First-principles data

* low-density amorphous InGaZnO4 (5.53 g/cm³), H atom (of a hydroxyl; nearest O at 0.984 and 1.82 Å; its O has Ga at 1.87 Å (which has 3 O), In at 2.18 Å (5 O)) at an O vacancy holding two H (charge +2; as one H on metal and a hydroxyl; the missing O was bonded to 3 In and 1 Ga; nearest metals Ga at 1.9 Å, In at 2.3 Å, In at 2.4 Å, In at 2.6 Å and In at 3.5 Å): LAK on r2SCAN geometries (remark: such values missed their lab check, which had only other elements; a learned potential made the glass; includes a lasting rearrangement of the glass) quadrupole coupling C_Q of ²H 0.236 MHz, field-gradient asymmetry η 0.10